Computed values

Ge [#227], ordered substitutional alloy with Mg occupying 1/16 of the Ge sites, charge-neutral Ge15Mg cell with F-43m symmetry, under [111] uniaxial tensile stress, remaining stresses zero / r²SCAN / minimum Ge–Ge distance at maximum stress among atoms that are neighbors in the unstrained crystal 2.44 Å / d_max(Ge–Ge) at peak stress over the neighbour pairs of the undeformed lattice 2.98 Å / shortest interatomic distance d(Ge–Mg) at the highest stress for pairs that were neighbours before straining 2.67 Å / max. Ge-Mg interatomic distance at max. stress (zero-strain neighbor list) 2.75 Å